MACE-MPA-0 (machine-learned potential) gives Sr2Ag2CoO2Se2 in I4/mmm an elastic constant C44 of 25.80 GPa, a Poisson's ratio (Hill) of 0.273, a longitudinal sound speed in the polycrystalline material of 3.729 km/s, a polycrystalline shear wave velocity of 2.084 km/s and a Debye temperature from elastic constants of 259.9 K.
MACE-MPA-0 (machine-learned potential) predicts that Ni3In2Sn3 in R-3m has an elastic constant C44 of 32.96 GPa, a Poisson's ratio (Hill) of 0.387, a longitudinal sound speed in the polycrystalline material of 3.428 km/s, a polycrystalline shear wave velocity of 1.472 km/s and a Debye temperature from elastic constants of 183.0 K.
PET-OMat-S (machine-learned potential) gives ScRuC2 in P4/nmm (on the lattice of ScFeC2) an elastic constant C44 of 62.08 GPa, a Poisson's ratio (Hill) of 0.365, a longitudinal sound speed in the polycrystalline material of 8.550 km/s, a polycrystalline shear wave velocity of 3.939 km/s and a Debye temperature from elastic constants of 609.4 K.
PET-OMat-S (machine-learned potential) gives LaErNi₄Ga₂ in P6̄m2, #187 an elastic constant C44 of 24.85 GPa, a Poisson's ratio (Hill) of 0.316, a longitudinal sound speed in the polycrystalline material of 4.082 km/s, a polycrystalline shear wave velocity of 2.117 km/s and a Debye temperature from elastic constants of 273.3 K.
MACE-MPA-0 (machine-learned potential) predicts that BiZnSbO in P4/nmm, #129 has an elastic constant C44 of 17.81 GPa, a Poisson's ratio (Hill) of 0.377, a longitudinal sound speed in the polycrystalline material of 3.482 km/s, a polycrystalline shear wave velocity of 1.548 km/s and a Debye temperature from elastic constants of 190.4 K.
EAM (force field) gives CoCu₈ in I4/mmm, #139 an elastic constant C44 of 79.63 GPa, a Poisson's ratio (Hill) of 0.332, a longitudinal sound speed in the polycrystalline material of 4.761 km/s, a polycrystalline shear wave velocity of 2.389 km/s and a Debye temperature from elastic constants of 350.9 K.
MACE-MPA-0 (machine-learned potential) predicts that Ni₃Pb₄ in R3̄m, #166 has an elastic constant C44 of 41.24 GPa, a Poisson's ratio (Hill) of 0.332, a longitudinal sound speed in the polycrystalline material of 3.062 km/s, a polycrystalline shear wave velocity of 1.536 km/s and a Debye temperature from elastic constants of 184.5 K.
PBEsol gives Sc₃Cu₂Ag₃ in P6̄2m, #189 an elastic constant C44 of 39.58 GPa, a Poisson's ratio (Hill) of 0.320, a longitudinal sound speed in the polycrystalline material of 4.623 km/s, a polycrystalline shear wave velocity of 2.381 km/s and a Debye temperature from elastic constants of 305.9 K.
MACE-MPA-0 (machine-learned potential) gives Sc₄PtNi₂Ga in R3̄m, #166 an elastic constant C44 of 38.85 GPa, a Poisson's ratio (Hill) of 0.309, a longitudinal sound speed in the polycrystalline material of 4.879 km/s, a polycrystalline shear wave velocity of 2.564 km/s and a Debye temperature from elastic constants of 330.7 K.
PBEsol gives B2 TiRu an elastic constant C44 of 93.45 GPa, a Poisson's ratio (Hill) of 0.286, a longitudinal sound speed in the polycrystalline material of 6.671 km/s, a polycrystalline shear wave velocity of 3.650 km/s and a Debye temperature from elastic constants of 501.3 K.
CHGNet 0.3.0 (machine-learned potential) gives PbMoF₆ in R3̄, #148 an elastic constant C44 of 18.76 GPa, a Poisson's ratio (Hill) of 0.134, a longitudinal sound speed in the polycrystalline material of 2.359 km/s, a polycrystalline shear wave velocity of 1.534 km/s and a Debye temperature from elastic constants of 191.8 K.
r2SCAN predicts that CuHg₂GaTe₄ in I4̄, #82 has an elastic constant C44 of 26.95 GPa, a Poisson's ratio (Hill) of 0.317, a longitudinal sound speed in the polycrystalline material of 3.227 km/s, a polycrystalline shear wave velocity of 1.669 km/s and a Debye temperature from elastic constants of 176.9 K.